Computed values

Within r2SCAN ΔSCF, the (C_Al + Y_Al) complex in corundum (alumina) (charge -1, atom: Y with 7 O at 1.97 to 2.88 Å, part of the defect) (remark: such values missed their lab check, which had only other elements) is found to have a core-level Y 3d binding-energy shift (relative to Y on Al's site at charge 0) of -0.57 eV, an initial-state part of the Y 3d shift (relative to Y on Al's site at charge 0) of -0.58 eV and a final-state (screening) part of the Y 3d shift (relative to Y on Al's site at charge 0) of 0.01 eV.